According to scalar-relativistic r2SCAN, an isolated pair of neutral O and Cu atoms (lowest electronic state found, head-on collision, by centre-of-mass energy) (remark: not checked against measurements) has a distance of closest approach at 1000 eV of 0.3861 Å and a distance of closest approach at 3000 eV of 0.2426 Å.
At the scalar-relativistic r2SCAN level, a two-atom system of uncharged B and In in free space (lowest electronic state found, head-on collision, vs. center-of-mass energy) (remark: not checked against measurements) shows a distance of closest approach at 1000 eV of 0.3954 Å and a distance of closest approach at 3000 eV of 0.2509 Å.